Calculated properties

## structurally rearranged, initially clean (001) face of monoclinic ZrO$_{2}$ that has adsorbed 0.9 HCl molecules per square nanometer, reaction HCl(g) → HCl(surface, split or whole), 1.07 nm² cell
rev-vdW-DF2//r2SCAN+rVV10 results
remark: not checked against measurements
mean reaction energy (from zero up to this coverage): -2.56 eV

## amorphous HfO2 between TiN(001) electrodes, Ti atom (bonded to 1 H at 1.76 Å and 5 N at 2.03 to 2.15 Å; bonded to the added H; in the electrode's outer plane) at interstitial H (1.6 Å into the amorphous HfO2 from the electrode's outer plane) in a stack
DFT (r2SCAN) results
remark: one small model of the interface; the stack has a lower, rebuilt form; includes a wider rearrangement of the stack; atoms move off their sites
Bader charge of Ti (ground state): 1.79 e

## vitreous As$_{2}$Se$_{3}$, reaction Se-Se + HCl → Se-Cl + H-Se of one molecule with one Se-Se bond, lowest found in a search over such bonds
PBE0-D3(BJ) on r2SCAN+rVV10 geometries results
remark: barely checked against measurements; a learned potential made the glass; probably about 0.2 eV too low, to judge by coupled cluster on molecules
transition-state energy (relative to the free gas and the empty glass): 0.70 eV

## amorphous oxide of In and Zn in the atomic ratio 5:1, O atom (neighbours In at 2.04 Å (which has 5 O), In at 2.12 Å (5 O), In at 2.27 Å (6 O), Zn at 2.35 Å (5 O); 2.58 Å from the defect) at an O vacancy (charge +2; the missing O was bonded to 3 In and 1 Zn; nearest metals Zn at 2.1 Å, In at 2.4 Å, In at 2.5 Å, In at 2.6 Å and In at 3.1 Å), 1 eV broadening, energy scale calibrated to ZnO's measured peak
LAK with a full core hole on r2SCAN geometries results
remark: such values missed their lab check; a learned potential made the glass
onset of the O K-edge absorption (where the cross-section reaches 0.25 Mb): 531.01 eV
centroid of the O K-edge absorption (over 528 to 548 eV): 538.05 eV
peak energy of the O K-edge absorption (1st of 3 peaks): 533.5 eV
peak energy of the O K-edge absorption (2nd of 3 peaks): 537.6 eV
peak energy of the O K-edge absorption (3rd of 3 peaks): 541.3 eV

## a-InGaZnO (In:Ga:Zn = 2:3:1), O atom (bonded to 2 Ga and 1 Zn; 2.69 Å from the defect) at an O vacancy holding one H (charge -1; as H on metal; the missing O was bonded to 1 In and 2 Ga; nearest metals Ga at 1.7 Å, In at 1.8 Å, Ga at 2.1 Å, Ga at 3.0 Å and Ga at 3.5 Å)
DFT (r2SCAN) results
remark: such values missed their lab check; a learned potential made the glass; the structure isn't a minimum in HSE06; metals trap two of the electrons, and in HSE06 such forms are almost never as stable as charge +1; includes a lasting rearrangement of the glass
quadrupole coupling C_Q of ¹⁷O: 5.06 MHz
field-gradient asymmetry η: 0.38

## 4H-silicon carbide (space group #186), defect pair of a magnesium dopant on a silicon site and a beryllium dopant on a silicon site, in its lowest form at each charge
DD-r2SCAN results
remark: not checked against measurements
relaxation volume (charge 0): 6.4 Å³
slope of the formation energy with tensile biaxial strain in the (001) plane (charge 0): -141 meV/%
slope of the formation energy with tensile strain under uniaxial stress along [100] (charge 0, minimum over orientations): -98 meV/%
slope of the formation energy with tensile strain under uniaxial stress along [100] (charge 0, maximum over orientations): -6 meV/%

## single Sn atom adsorbed at the B step edge (triangular microfacet) of Hf(0001)
transition-state theory on PBEsol results
remark: the same calculation in r2SCAN+rVV10 missed its lab check on barriers
rate per path of hopping on the terrace (25 °C): 2.3e+08 s⁻¹
rate per path of hopping on the terrace (100 °C): 1.4e+09 s⁻¹
rate per path of hopping on the terrace (250 °C): 1.1e+10 s⁻¹
rate per path of hopping on the terrace (400 °C): 3.5e+10 s⁻¹

## gaseous Bi(NMe2), name: (dimethylamido)bismuth
G0W0@ωB97X-D3(BJ)//ωB97X-D3(BJ) results
remark: not checked against measurements; a ground state's spin is unsure
binding energy of occupied level 1 (counted from the highest, with levels of like energy grouped): 7.0 eV
binding energy of occupied level 2 (counted from the highest, with levels of like energy grouped): 8.0 eV
binding energy of occupied level 3 (counted from the highest, with levels of like energy grouped): 8.1 eV
binding energy of occupied level 4 (counted from the highest, with levels of like energy grouped): 9.1 eV
binding energy of occupied level 5 (counted from the highest, with levels of like energy grouped): 10.7 eV
binding energy of occupied level 6 (counted from the highest, with levels of like energy grouped): 11.1 eV

## amorphous oxide of Ga and Zn in the atomic ratio 1:1, Ga atom (bonded to 4 O; 2.89 Å from the defect) at an O vacancy (charge +2; the missing O was bonded to 2 Ga and 1 Zn; nearest metals Zn at 2.5 Å, Ga at 2.9 Å, Ga at 2.9 Å, Zn at 2.9 Å and Ga at 3.1 Å)
DFT (r2SCAN) results
remark: such values missed their lab check; a learned potential made the glass; includes a lasting rearrangement of the glass; the sign means little, as η is near 1
quadrupole coupling C_Q of ⁷¹Ga: -22.3 MHz
field-gradient asymmetry η: 0.91

## bixbyite indium(III) oxide, arsenic dopant on an oxygen site, charge +2, spin 1/2, about C1 symmetry, nucleus: O with 4 In at 2.12 to 2.25 Å, 2.95 Å from the atom with the most spin
hybrid DFT (HSE06) results
remark: this charge is never the stable one
net p spin on the atom (in its PAW sphere): 0.045 electrons

## hydrogen-passivated Si(100)-2×1 surface with a single H on every dimer atom, C atom (in C5HCuF6O2; bonded to O and 2 C; one of 2 alike) of the adsorbed product of the step Si-H* + Cu(hfac)2 → Si-Cu(hfac)* + Hhfac, coverage 0.85 per nm²
r2SCAN ΔSCF on r2SCAN+rVV10 geometries results
remark: not checked against measurements; the product may have lower forms; less sure, as electrons probably drifted into a level that the hole pulls down
core-level C 1s binding-energy shift (relative to C bonded to 4 H in gaseous CH4): 0.93 eV
final-state (screening) part of the C 1s shift (relative to C bonded to 4 H in gaseous CH4): -2.75 eV

## SiH$_{2}$Cl$_{2}$* → SiH$_{2}$Cl* + Cl* on O-precovered, Si-terminated tetragonal WSi$_{2}$(112) (12.9 O/nm²), 1.24 nm² cell
r2SCAN+rVV10//rev-vdW-DF2 results
remark: the same calculation in rev-vdW-DF2 missed its lab check on clean surfaces' barriers; the surface itself rearranges; the barrier may be too high, as the path starts above the reactants' lowest state; the layer rearranges into a higher form than its reference, and a lower one may exist; may include a further rebuilding of the surface
activation barrier from the adsorbed reactant: 2.41 eV
reverse activation barrier from the separately adsorbed products: 2.75 eV

## HZO (space group #7), defect pair of a carbon dopant on an oxygen site and a carbon dopant on an oxygen site, an ordered alloy, in its lowest form at each charge
DD-r2SCAN results
remark: not checked against measurements
lowest principal value of the elastic dipole (positive if it expands the crystal) (charge +2, Fermi level at the valence band top): 4.2 eV
middle principal value of the elastic dipole (positive if it expands the crystal) (charge +2, Fermi level at the valence band top): 6.5 eV
highest principal value of the elastic dipole (positive if it expands the crystal) (charge +2, Fermi level at the valence band top): 21.2 eV

## clean InP(110), neutral B atom on In's site, 1.47 nm² cell
r2SCAN+rVV10 results
mean length of the B atom's bonds to the host (in the top atomic layer): 1.96 Å
mean length of the B atom's bonds to the host (in the second atomic layer): 2.06 Å
mean length of the B atom's bonds to the host (in the third atomic layer): 2.08 Å
mean length of the B atom's bonds to the host (in the fourth atomic layer): 2.08 Å
mean length of the B atom's bonds to the host (in the sixth atomic layer): 2.08 Å

## AlInP$_{2}$ (space group #115), barium dopant on an aluminum site, with the pure elements as reservoirs
r2SCAN with HSE06 band edges results
remark: not converged with the cell's size; not checked against measurements
formation energy with Fermi level in mid gap: 1.54 eV
most stable charge with Fermi level in mid gap: -1 e

## the reaction SiH3CH3* → SiH2CH3* + H* on Si-terminated NiSi2(111) precovered with 5.2 CH3 per nm², 1.15 nm² cell
r2SCAN+rVV10//rev-vdW-DF2 results
remark: the same calculation in rev-vdW-DF2 missed its lab check on clean surfaces' barriers
activation barrier from the adsorbed reactant: 0.81 eV
reverse activation barrier from the separately adsorbed products: 1.49 eV
energy of the transition state relative to the gas-phase reactant: 0.52 eV
energy of the transition state less that on the clean surface, both relative to the gas: 0.12 eV

## bare rutile SnO2(110), ordered monolayer of the phosphonic acid C7H9O3P (R-PO(OH)2 → RPO3H* + H*, R = benzyl, H* on a surface anion), 3.11 molecules per nm², 2 per cell
rev-vdW-DF2 results
remark: not checked against measurements; sensitive to the slab's thickness; a proton has passed between the heads, so the equation gives their average form
reaction energy per molecule (from the uncoated surface and the gas, negative if favourable): -3.54 eV
reaction energy per area (from the uncoated surface and the gas, negative if favourable): -11.0 eV/nm²

## amorphous oxide of Ga and Zn in the atomic ratio 1:5, Zn atom (neighbours O at 1.90, 1.94 and 2.01 Å; nearest metal Ga at 2.86 Å; 1.89 Å from the defect) at an O vacancy holding one H (charge 0; as H on metal; the missing O was bonded to 1 Ga and 2 Zn; nearest metals Ga at 1.6 Å, Zn at 1.9 Å, Zn at 1.9 Å, Zn at 2.9 Å and Ga at 3.2 Å)
DFT (r2SCAN) results
remark: a learned potential made the glass; it may ionize in a larger cell; this form is never the stable one in HSE06
net s spin on the atom (in its PAW sphere): 0.027 electrons
net p spin on the atom (in its PAW sphere): 0.033 electrons
net d spin on the atom (in its PAW sphere): 0.011 electrons

## free-standing HfO$_{2}$ slab (parent phase: polar orthorhombic Pca21, orientation: (100), cation layers: 6), polar axis c, 1×2 cell, bare, doped with 2 Gd for Hf and 1 O vacancy per 51 Å² cell, dopants in the second cation layer
r2SCAN+rVV10 results
remark: not checked against measurements
mean change on doping in the bond vectors of cation layer 1 (counted from the face near the dopants): 0.41 Å
mean change on doping in the bond vectors of cation layer 2 (counted from the face near the dopants): 0.34 Å
mean change on doping in the bond vectors of cation layer 3 (counted from the face near the dopants): 0.12 Å
mean change on doping in the bond vectors of cation layer 4 (counted from the face near the dopants): 0.03 Å
mean change on doping in the bond vectors of cation layer 5 (counted from the face near the dopants): 0.01 Å
mean change on doping in the bond vectors of cation layer 6 (counted from the face near the dopants): 0.00 Å

## hexagonal La2O3 (space group P-3m1), N on O's site next to Zr on La's site, charge +1, spin 1/2, on the O site with 6 La at a mean 2.73 Å, about C1 symmetry, nucleus: La with 7 O at 2.35 to 2.79 Å, 4.85 Å from the atom with the most spin
hybrid DFT (HSE06) results
remark: this charge is never the stable one
net spin on the atom (in its Voronoi cell): 0.002 electrons
net p spin on the atom (in its PAW sphere): 0.001 electrons

## rearranged form of α-cristobalite SiO2(101) with NH2, recoil ejection of Si(NH2) from the surface, kick along the outward normal to the group Si(NH2) as a whole, which has 3 Si-O bonds to the surface and whose Si lies 2.35 Å below the highest atom, 1.63 nm² cell at 0 K, one trajectory after a recoil of 25.7 eV
r2SCAN molecular dynamics results
force pulling the Si(NH2) back (at 5.1 fs): 9.87 eV/Å
force pulling the Si(NH2) back (at 10.35 fs): 12.17 eV/Å
force pulling the Si(NH2) back (at 16.9 fs): 8.51 eV/Å
force pulling the Si(NH2) back (at 24.75 fs): 4.40 eV/Å
force pulling the Si(NH2) back (at 33.48 fs): 2.91 eV/Å
force pulling the Si(NH2) back (at 43.61 fs): 2.31 eV/Å

## amorphous oxide of In and Ga in the atomic ratio 1:2, O atom (neighbours Ga at 1.91 Å (which has 5 O), Ga at 1.93 Å (4 O), In at 2.21 Å (6 O), In at 2.35 Å (5 O); 2.06 Å from the defect) at an O vacancy (charge +2; the missing O was bonded to 1 In and 2 Ga; nearest metals In at 1.9 Å, Ga at 2.0 Å, Ga at 2.1 Å, In at 3.3 Å and In at 3.4 Å), 1 eV broadening, energy scale calibrated to ZnO's measured peak
r2SCAN with a full core hole results
remark: such values missed their lab check; a learned potential made the glass; includes a lasting rearrangement of the glass
onset of the O K-edge absorption (where the cross-section reaches 0.25 Mb): 532.57 eV
centroid of the O K-edge absorption (over 528 to 548 eV): 538.58 eV
peak energy of the O K-edge absorption (1st of 2 peaks): 534.6 eV
peak energy of the O K-edge absorption (2nd of 2 peaks): 536.8 eV

## gaseous SnF4(NH3), name: amminetetrafluorotin
G0W0@ωB97X-D3(BJ)//ωB97X-D3(BJ) results
remark: not checked against measurements
binding energy of occupied level 2 (counted from the highest, with levels of like energy grouped): 14.2 eV
binding energy of occupied level 3 (counted from the highest, with levels of like energy grouped): 14.6 eV
binding energy of occupied level 4 (counted from the highest, with levels of like energy grouped): 14.9 eV
binding energy of occupied level 5 (counted from the highest, with levels of like energy grouped): 16.1 eV
binding energy of occupied level 6 (counted from the highest, with levels of like energy grouped): 16.4 eV
binding energy of occupied level 7 (counted from the highest, with levels of like energy grouped): 18.8 eV

## hafnia (space group #29), defect pair of a zirconium dopant on a hafnium site and a titanium dopant on a hafnium site, charge -1, spin 1/2, about C1 symmetry, nucleus: Ti with 7 O at 2.03 to 2.39 Å, part of the defect and with the most spin
r2SCAN on HSE06 geometries results
remark: the electron may be partly the host's own
net spin on the atom (in its Voronoi cell): 0.891 electrons